DFT results

W2SSe3 (P3m1, trigonal), uniaxial strain ε = -1% along [1-100] / rev-vdW-DF2 / computed band gap 0.78 eV